{"compound": "Ba2CuN2", "space_group": "I4/mmm", "method": "r2SCAN", "phonon contribution to the basal-plane electrical resistivity at 300 K [μΩ cm]": 27.70, "phonon resistivity ρ_ph parallel to c at T = 300 K [μΩ cm]": 4470, "total EPC strength λ": 0.272, "electron mean free path λ (300 K) [nm]": 5.162}
{"compound": "BaSrPt", "space_group": "I4mm", "system": "on the lattice of BaSrCu", "method": "r2SCAN", "remark": "doubtful", "phonon contribution to the basal-plane electrical resistivity at 300 K [μΩ cm]": 81.93, "phonon resistivity ρ_ph parallel to c at T = 300 K [μΩ cm]": 42.02, "total EPC strength λ": 0.391, "electron mean free path λ (300 K) [nm]": 9.905}